Q: What does r²SCAN ΔSCF on r²SCAN+rVV10 geometries give for a C atom (bonded to H and 2 C, and to Mo of the surface) of intact adsorbed HfCp(NMe2)3 on pristine molybdenum (110) substrate (adsorption density 0.89 nm⁻²) (remark: not checked against measurements; partly dissociated, with a bond stretched by over 18%)?
A: The core-level C 1s binding-energy shift (relative to C bonded to H, 2 C and Hf in gaseous HfCp(NMe2)3, after adding the adsorbate-free surface's work function) is -1.15 eV, the initial-state part of the C 1s shift (relative to C bonded to H, 2 C and Hf in gaseous HfCp(NMe2)3, after adding the adsorbate-free surface's work function) is 1.52 eV and the final-state (screening) part of the C 1s shift (relative to C bonded to H, 2 C and Hf in gaseous HfCp(NMe2)3, after adding the adsorbate-free surface's work function) is -2.67 eV.

Task: estimate the r²SCAN ΔSCF on r²SCAN+rVV10 geometries result for a C atom (bonded to H, N and 2 C; one of 2 alike) of intact adsorbed SiH3(NiPr2) on surface-fluorinated (-111)-oriented monoclinic HfO2 (fluorine areal density 18.3 nm⁻²) (adsorption density 0.76 nm⁻²) (remark: not checked against measurements; the surface is metastable, as it has a lower form; a bond of the surface opens).
Answer: core-level C 1s binding-energy shift (relative to C bonded to H, N and 2 C in gaseous SiH3(NiPr2)) 0.01 eV, initial-state part of the C 1s shift (relative to C bonded to H, N and 2 C in gaseous SiH3(NiPr2)) 0.83 eV and final-state (screening) part of the C 1s shift (relative to C bonded to H, N and 2 C in gaseous SiH3(NiPr2)) -0.82 eV

Q: What does HSE06 ΔSCF on r²SCAN geometries give for a nearest-neighbor Ge_Si–Ge_Si pair in 4H-CSi (4H polytype, charge 0, on the Si site with 4 C at 1.89 to 1.90 Å, atom: C with 2 Si at 1.86 to 1.87 Å and 2 Ge at 1.94 to 1.95 Å, 1.9 Å from the defect) (remark: such values missed their lab check)?
A: The ΔE_B(C 1s) relative to the same site in the perfect lattice is 0.07 eV and the C 1s BE shift referenced to the mean over C sites in the pristine host is 0.10 eV.

Q: What does CCSD(T) with a fixed core hole on r²SCAN+rVV10 geometries give for a C atom (bonded to H and 3 F) of gaseous trifluoromethane (CHF3) (isolated gas-phase molecule)?
A: The C 1s CLS relative to C coordinated to 4 H in an isolated CH4 molecule is 8.36 eV.

Task: estimate the r²SCAN ΔSCF on r²SCAN+rVV10 geometries result for a C atom (bonded to H and 2 C, and to Ta of the surface; C-C 1.37 to 1.48 Å, C-surface Ta 2.82 Å; one of 4 alike) of intact adsorbed benzene on adsorbate-free cubic-phase TaN(100) with structural distortion (adsorption density 0.65 nm⁻²) (remark: not checked against measurements; the thin slab distorts; the surface is metastable, as it has a lower form; the slab is probably too thin, so it may be 0.4 eV off).
Answer: core-level C 1s binding-energy shift (relative to C bonded to H and 2 C in gaseous C6H6, after adding the adsorbate-free surface's work function) -2.42 eV, initial-state part of the C 1s shift (relative to C bonded to H and 2 C in gaseous C6H6, after adding the adsorbate-free surface's work function) 0.35 eV and final-state (screening) part of the C 1s shift (relative to C bonded to H and 2 C in gaseous C6H6, after adding the adsorbate-free surface's work function) -2.77 eV

Task: estimate the RPBE ΔSCF on r²SCAN+rVV10 geometries result for a C atom (bonded to 3 H and Pt; one of 2 alike) of intact adsorbed Pt(MeCp)Me3 on clean RuAl(110) (adsorption density 1.00 nm⁻²) (remark: not checked against measurements; partly dissociated, with a bond stretched by over 18%; at best metastable, as a reacted form is lower).
Answer: C 1s BE shift (adsorbate-free surface WF added, ref. C bonded to 3 H and Pt in MeCpPtMe3 gas) -1.38 eV

Q: What does HSE06 ΔSCF on r²SCAN+rVV10 geometries give for a C atom (in C7H9Ru; bonded to H, 2 C and Ru; one of 4 alike) of the adsorbed product of the step N-H* + Ru(EtCp)2 → N-Ru(EtCp)* + EtCpH on (0001)-oriented β-Si3N4 with surface concentrations of 6.0 × 10¹⁴ NH2/cm² and 6.0 × 10¹⁴ NH/cm² (adsorption density 0.67 nm⁻²) (remark: not checked against measurements; the product may have lower forms)?
A: The core-level C 1s binding-energy shift (relative to C bonded to H, 2 C and Ru in gaseous Ru(EtCp)2, the lower in binding energy of 2 such) is -1.08 eV.

Task: estimate the HSE06 ΔSCF on r²SCAN+rVV10 geometries result for a C atom (in C8H17N2Ni; bonded to H, N and 2 C; C-N 1.47 Å, C-C 1.52 to 1.53 Å) of the adsorbed product of the step O-H* + Ni(iPr-amd)2 → O-Ni(iPr-amd)* + HiPr-amd (iPr-amd = N,N'-diisopropylacetamidinato) on α-cristobalite SiO2(101) surface with 4.9 single silanol groups per nm² (adsorption density 0.61 nm⁻²) (remark: not checked against measurements; the product may have lower forms).
Answer: C 1s CLS relative to C coordinated to 4 H in an isolated CH4 molecule 0.55 eV

Task: estimate the RPBE ΔSCF on r²SCAN+rVV10 geometries result for a C atom (bonded to 2 H and 2 C) of intact adsorbed Si(nPr)Cl3 on pristine tungsten (110) substrate (adsorption density 0.88 nm⁻²) (remark: not checked against measurements; at best metastable, as a reacted form is lower).
Answer: core-level C 1s binding-energy shift (relative to C bonded to 2 H and 2 C in gaseous Si(nPr)Cl3, after adding the adsorbate-free surface's work function) -1.03 eV

Q: What does PBEsol ΔSCF on r²SCAN+rVV10 geometries give for a C atom (bonded to 2 H, C and S) of intact adsorbed BuSH on bare NiSi(010), in the setting Pnma, whose b is the shortest axis (coverage 0.89 per nm²) (remark: not checked against measurements; the thin slab distorts; the surface is metastable, as it has a lower form; at best metastable, as a reacted form is lower)?
A: The core-level C 1s binding-energy shift (relative to C bonded to 2 H, C and S in gaseous BuSH, after adding the adsorbate-free surface's work function) is -1.22 eV.

Q: What does r²SCAN ΔSCF on r²SCAN+rVV10 geometries give for a C atom (bonded to 3 H and Si; C-Si 1.86 Å; one of 5 alike) of intact adsorbed SiMe3(NHSiMe3) on pristine am-InGaZnO4 surface (adsorption density 0.86 nm⁻²) (remark: not checked against measurements; one small patch, and a learned potential made the glass; a bond of the surface opens)?
A: The core-level C 1s binding-energy shift (relative to C bonded to 3 H and Si in gaseous SiMe3(NHSiMe3)) is 0.36 eV.

Task: estimate the r²SCAN ΔSCF on r²SCAN+rVV10 geometries result for a C atom (bonded to 2 H and 2 C; one of 2 alike) of intact adsorbed BuSH on hydroxylated (-111) face of monoclinic-phase ZrO2 bearing 4.5 bridging OH groups per square nanometer (adsorption density 0.75 nm⁻²) (remark: not checked against measurements; at best metastable, as a reacted form is lower; a bond of the surface opens).
Answer: core-level C 1s binding-energy shift (relative to C bonded to 2 H and 2 C in gaseous BuSH, the lower in binding energy of 2 such) -1.03 eV, initial-state part of the C 1s shift (relative to C bonded to 2 H and 2 C in gaseous BuSH, the lower in binding energy of 2 such) 0.21 eV and final-state (screening) part of the C 1s shift (relative to C bonded to 2 H and 2 C in gaseous BuSH, the lower in binding energy of 2 such) -1.24 eV